Simulation summary

At the r2SCAN level, tetragonal MoPt (101) (P4/mmm) (11.3 Å slab) shows a surface energy of 2.4 J/m2. At the r2SCAN level, the (10-10) surface of ZrPtSi (P-62m) (15.1 Å film) shows a surface energy of 2.1 J/m2. At the HSE06 level, tetragonal AgTiZr (100) (I4mm) (9.3 Å slab) (remark: doubtful: it includes the strain energy of another functional's geometry) shows a surface energy of 1.9 J/m2. According to r2SCAN+SOC, tetragonal AgAl2Zr2 (100) (P4/mbm) (6.6 Å slab) (remark: doubtful: it includes the strain energy of another functional's geometry) has a surface energy of 1.9 J/m2. According to HISS, the (11-20) surface of Ti4AuZnC2 (P-6m2) (4.5 Å film) (remark: doubtful: it includes the strain energy of another functional's geometry) has a surface energy of 2.4 J/m2. At the HSE06 level, rhombohedral KO3Ta (11-20) (R-3) (10.9 Å slab) shows a surface energy of 0.5 J/m2. According to HSE06, monoclinic Au2Ga4Sr3 (010) (C2/m) (4.5 Å slab) (remark: doubtful: it includes the strain energy of another functional's geometry) has a surface energy of 0.8 J/m2. According to r2SCAN, trigonal Cd2MgSe4Zn (11-20) (P3m1) (6.3 Å slab) has a surface energy of 0.4 J/m2.